With r2SCAN+rVV10, we obtain for H2S on clean amorphous Al2O3 (coverage 0.90 per nm², intact) (remark: one small patch, and a learned potential made the glass; at best metastable, as a reacted form is lower in r2SCAN+rVV10) a surface preparation energy (distortion to the adsorption geometry) of 0.26 eV, an adsorbate contribution to the deformation energy of 0.01 eV, an adsorbate-surface interaction energy relative to the deformed fragments of -1.15 eV, a nonlocal dispersion component of E_ads of -0.12 eV, an adsorption ΔZPE of 0.09 eV and a highest harmonic wavenumber of the adsorbate of 2642 1/cm. With r2SCAN+rVV10, we obtain for SiMe3(NHSiMe3) adsorbed on Si(111), with one H on each top Si atom (coverage 0.87 per nm², intact) a surface preparation energy (distortion to the adsorption geometry) of 0.01 eV, an adsorbate contribution to the deformation energy of 0.01 eV, an adsorbate-surface interaction energy relative to the deformed fragments of -0.40 eV and a nonlocal dispersion component of E_ads of -0.36 eV.